Simulation summary

Crystal & Space group & System & Method & Remark & Result \\
\hline
C2Hf2NTa & P3m1 & (11-20) face, film 4.8 angstroms in thickness & r2SCAN+SOC & - & work function φ 3.69 eV \\
In2Al2AsSb3 & P1 & (010) surface, 11.0 Å film & PBEsol & - & electron affinity χ 4.24 eV \\
CsHP & P1 & Rb atom occupying a Cs lattice site (10-fold site), substituted fraction x = 1/12 & HSE06 & - & ΔE_sub 0.12 eV \\
D019 WCo3 & P63/mmc & Re substituting for W, 1 in 6 & PBEsol & - & density of states within about 0.4 eV of the Fermi energy 0.868 states/eV per atom; spin polarization ratio near the Fermi energy -2.30 %; cell spin magnetic moment 4.378 Bohr magnetons; largest on-site spin moment 0.303 Bohr magnetons \\
V5Au & Cmmm & - & PBEsol & - & density of states within about 0.4 eV of the Fermi energy 1.020 states/eV per atom \\
AlGaIn4N6 & P3 & neutral O interstitial, 36-atom host supercell, chemical potentials taken from the elemental phases & mBEEF & doubtful: it includes the strain energy of another functional's geometry & E_f 0.32 eV \\
WP2 & Cmc21 & - & HSE06 & - & density of states within about 0.4 eV of the Fermi energy 0.125 states/eV per atom \\
MoNbS3Se & - & sheet & r2SCAN & - & unit-cell parameter a 3.315 angstrom; length of lattice vector b 5.741 angstrom; distance between the outermost atomic planes 3.240 angstrom \\
ordered Mg0.8Zn0.2Cu & P4/mmm & (1 1 0) face, film 6.5 angstroms in thickness & HSE06 & - & theoretical electronic band gap 0.00 eV \\
CaCu4O6Sr & Pmm2 & - & PBEsol+DMFT & - & theoretical electronic band gap 1.44 eV \\
Fe-langasite Fe3O14SbSi2Sr3 & - & Mn atom occupying a Fe lattice site, substituted fraction x = 1/6 & r2SCAN+rVV10 & not the ground state & ΔE_sub -0.89 eV \\
BrSbTe & P3m1 & - & r2SCAN+D3(BJ) & - & average volume per atom 33.2 Å3/atom \\
CaGa4Ir & Pmma & - & PBEsol & - & lowest optical phonon frequency at Γ (imaginary shown as negative) 53.92 cm⁻¹ \\
HfMg2N4Ti & P2/m & - & r2SCAN & - & unit-cell parameter a 5.351 angstrom; length of lattice vector b 3.099 angstrom; cell parameter along the c axis 5.357 angstrom \\
CN2VW2 & P-6m2 & - & MACE-MPA-0 (machine-learned potential) & - & ΔHf -0.36 eV per atom \\
NiP2Si & P3m1 & (11-20) face, film 5.2 angstroms in thickness & r2SCAN+rVV10 & - & theoretical electronic band gap 0.00 eV \\
In4Al3As2Sb5 & Cm & Sn substituting for Al (next to 4 Sb), 1 in 9 & HSE06 & - & ΔE_sub 1.14 eV \\
1T-NbTe2 & P-3m1 & Sn substituting for Te, 5.56% Sn & HSE06+D3(BJ) & doubtful: the cells may differ in a second way, such as a distortion that only some of them made, so their differences needn't come from the stated change & density of states within about 0.4 eV of the Fermi energy 0.353 states/eV per atom \\
Al9CuRh5 & R3 & - & PBEsol & - & average volume per atom 15.1 Å3/atom \\
Ga3Al2P4Sb & Cm & (010) surface, 7.9 Å film & LDA & - & theoretical lowest direct band-gap energy E_dir 1.334 eV \\
AgCd2GaO4 & I-42m & - & r2SCAN+D3(BJ) & - & density of states within about 0.2 eV of the Fermi energy 0.169 states/eV per atom \\
CdS2Sn & P63mc & (11-20) face, film 9.9 angstroms in thickness & HSE06 & - & theoretical lowest direct band-gap energy E_dir 2.156 eV \\
AlCu5Ni2Pt2 & C2 & (1 0 0) face, film 8.4 angstroms in thickness & HISS & doubtful: it includes the strain energy of another functional's geometry & E_surf 1.58 J/m2 \\
ZnSiO3 & R3m & N substituting for O (site 1 of 3), 8.33% N & vdW-DF2 & - & cell spin magnetic moment 1 Bohr magnetons; largest on-site spin moment 0.517 Bohr magnetons \\